Ag<sub>2</sub>GaAlO<sub>4</sub> in P-3m1 / Boltzmann equation in the hybrid HSE06 / ratio of coherences' conductivity κ<sub>C</sub> to total lattice thermal conductivity at 300 K (Boltzmann equation, HSE06) 1.06 % / lattice thermal conductivity anisotropy ratio κ<sub>max</sub>/κ<sub>min</sub> at 300 K (BTE, HSE06) 1.01 / κ<sub>L</sub> along the lowest-κ direction at 300 K (HSE06, BTE) 25.87 W/m·K / mean relative phonon linewidth at 300 K (BTE, HSE06) 1.21 % / HSE06 lattice thermal conductivity κ<sub>lat</sub> at 300 K, averaged over x, y and z 25.93 W/m·K
spinel CdAl2S4 in Fd-3m / perturbation theory (r2SCAN) / electronic dielectric constant supplied to AMSET 5.7